DFT results

## LaRu2Si2N (I4/mmm)
DFT (LDA) results
electronic DOS in a window of about ±0.2 eV centered on the Fermi energy: 0.293 states/eV per atom

## ZnMgSr (P4/nmm)
vdW-DF3-opt2 results
electronic DOS in a window of about ±0.2 eV centered on the Fermi energy: 0.688 states/eV per atom

## InNi2CuSb (P3m1)
hybrid DFT (HSE06) results
electronic DOS in a window of about ±0.2 eV centered on the Fermi energy: 0.279 states/eV per atom

## In2AgSn2 (P-3m1)
DFT (r2SCAN) results
electronic DOS in a window of about ±0.2 eV centered on the Fermi energy: 0.344 states/eV per atom
direction-averaged Drude plasma frequency: 6.625 eV
bare in-plane plasma frequency ωp,ab: 6.340 eV
Drude plasma frequency for light polarized along c: 7.159 eV
ρ0λ averaged over transport directions: 13.52 10⁻¹⁶ Ω m²
basal-plane resistivity scaling figure of merit (ρ0λ): 15.15 10⁻¹⁶ Ω m²